GeSi5 (I-4m2), -0.8% uniaxial strain along [001] by GFN1-xTB (tight binding) -> theoretical band-gap energy 0.44 eV
RhSn2 (I4/mcm), +1% biaxial strain in the (110) plane by HSE -> theoretical band-gap energy 0.00 eV; vs observed: unstrained RhSn2 (C16, I4/mcm): band gap 0 eV (a metal, no gap)